Relaxed structures from a DFT study of ZrBr adsorbed on Al-terminated D023-ZrAl3(110)

They can include metastable forms and reference structures, such as a clean host or a free molecule. Learned potentials proposed many of the starting structures, and made any amorphous part.

A slab (Al66BrZr19), relaxed in rev-vdW-DF2 with the first 48 atoms held:
86
Lattice="12.1265 0 0 -0.2084 12.1247 0 0 0 25" pbc="T T F"
Al 6.063 0 6
Al 0.993 1.01 6
Al 8.05 2.021 6
Al 2.979 3.031 6
Al 10.036 4.042 6
Al 4.966 5.052 6
Al -0.104 6.062 6
Al 6.952 7.073 6
Al 1.882 8.083 6
Al 8.938 9.094 6
Al 3.869 10.104 6
Al 10.925 11.114 6
Al 3.529 0.505 7.417
Zr 10.662 1.439 7.417
Zr 5.437 2.602 7.417
Al 0.444 3.537 7.417
Al 7.502 4.546 7.417
Zr 2.508 5.481 7.417
Zr 9.41 6.644 7.417
Al 4.416 7.579 7.417
Al 11.474 8.588 7.417
Zr 6.481 9.523 7.417
Zr 1.256 10.685 7.417
Al 8.389 11.62 7.417
Al 6.063 0 8.834
Al 0.993 1.01 8.834
Al 8.05 2.021 8.834
Al 2.979 3.031 8.834
Al 10.036 4.042 8.834
Al 4.966 5.052 8.834
Al -0.104 6.062 8.834
Al 6.952 7.073 8.834
Al 1.882 8.083 8.834
Al 8.938 9.094 8.834
Al 3.869 10.104 8.834
Al 10.925 11.114 8.834
Zr 3.451 0.581 10.25
Al 10.584 1.516 10.25
Al 5.515 2.525 10.25
Zr 0.522 3.46 10.25
Zr 7.423 4.623 10.25
Al 2.43 5.558 10.25
Al 9.488 6.567 10.25
Zr 4.495 7.502 10.25
Zr 11.396 8.665 10.25
Al 6.403 9.599 10.25
Al 1.334 10.608 10.25
Zr 8.467 11.543 10.25
Al 8.053 2.017 11.588
Al 10.042 4.045 11.579
Al -0.102 6.048 11.638
Al 1.896 8.082 11.637
Al 3.866 10.098 11.579
Al 5.859 12.121 11.588
Al 1.005 1.014 11.718
Al 2.963 3.017 11.723
Al 4.98 5.069 11.723
Al 6.949 7.061 11.718
Al 8.945 9.103 11.721
Al 10.916 11.108 11.721
Zr 2.506 5.484 13.046
Al 11.472 8.591 13.024
Zr 10.662 1.432 13.06
Zr 5.447 2.593 13.051
Zr 9.43 6.647 13.085
Zr 6.489 9.523 13.06
Zr 1.255 10.666 13.084
Al 3.455 0.571 13.435
Al 0.484 3.507 13.402
Al 7.435 4.619 13.434
Al 4.449 7.538 13.402
Al 8.472 11.539 13.411
Al 6.071 0.003 14.239
Al 8.047 2.014 14.239
Al 10.023 4.024 14.227
Al 3.886 10.117 14.227
Al 12.015 6.074 14.356
Al 1.872 8.09 14.356
Al 0.981 1.055 14.546
Al 2.961 3.03 14.533
Al 4.968 5.071 14.533
Al 6.909 7.086 14.546
Al 8.946 9.079 14.659
Al 10.94 11.109 14.658
Zr 11.514 8.553 15.791
Br 11.688 8.389 18.296

A slab (Al66BrZr19), relaxed in rev-vdW-DF2 with the first 48 atoms held:
86
Lattice="12.1265 0 0 -0.2084 12.1247 0 0 0 25" pbc="T T F"
Al 6.063 0 6
Al 0.993 1.01 6
Al 8.05 2.021 6
Al 2.979 3.031 6
Al 10.036 4.042 6
Al 4.966 5.052 6
Al -0.104 6.062 6
Al 6.952 7.073 6
Al 1.882 8.083 6
Al 8.938 9.094 6
Al 3.869 10.104 6
Al 10.925 11.114 6
Al 3.529 0.505 7.417
Zr 10.662 1.439 7.417
Zr 5.437 2.602 7.417
Al 0.444 3.537 7.417
Al 7.502 4.546 7.417
Zr 2.508 5.481 7.417
Zr 9.41 6.644 7.417
Al 4.416 7.579 7.417
Al 11.474 8.588 7.417
Zr 6.481 9.523 7.417
Zr 1.256 10.685 7.417
Al 8.389 11.62 7.417
Al 6.063 0 8.834
Al 0.993 1.01 8.834
Al 8.05 2.021 8.834
Al 2.979 3.031 8.834
Al 10.036 4.042 8.834
Al 4.966 5.052 8.834
Al -0.104 6.062 8.834
Al 6.952 7.073 8.834
Al 1.882 8.083 8.834
Al 8.938 9.094 8.834
Al 3.869 10.104 8.834
Al 10.925 11.114 8.834
Zr 3.451 0.581 10.25
Al 10.584 1.516 10.25
Al 5.515 2.525 10.25
Zr 0.522 3.46 10.25
Zr 7.423 4.623 10.25
Al 2.43 5.558 10.25
Al 9.488 6.567 10.25
Zr 4.495 7.502 10.25
Zr 11.396 8.665 10.25
Al 6.403 9.599 10.25
Al 1.334 10.608 10.25
Zr 8.467 11.543 10.25
Al 8.047 2.015 11.579
Al 10.033 4.032 11.635
Al -0.095 6.065 11.634
Al 1.888 8.085 11.579
Al 3.87 10.108 11.585
Al 5.851 12.123 11.585
Al 1.006 1.025 11.723
Al 2.965 3.018 11.723
Al 4.97 5.06 11.709
Al 6.912 7.057 11.735
Al 8.953 9.134 11.735
Al 10.917 11.11 11.709
Zr 9.418 6.636 12.932
Zr 6.472 9.532 13.048
Zr 10.651 1.444 13.055
Zr 5.45 2.598 13.055
Zr 2.503 5.492 13.055
Zr 1.261 10.672 13.055
Al 3.461 0.572 13.423
Al 0.497 3.484 13.384
Al 7.471 4.607 13.399
Al 4.499 7.508 13.421
Al 11.413 8.617 13.398
Al 8.461 11.539 13.42
Al 8.046 2.002 14.241
Al 1.901 8.087 14.241
Al 3.873 10.101 14.238
Al 5.858 12.12 14.238
Al 10.064 3.989 14.385
Al -0.051 6.035 14.384
Al 0.997 1.032 14.547
Al 2.958 3.027 14.547
Al 4.983 5.054 14.535
Al 10.923 11.097 14.535
Al 6.966 7.075 14.623
Al 8.937 9.08 14.622
Zr 9.582 6.476 15.817
Br 9.605 6.488 18.339
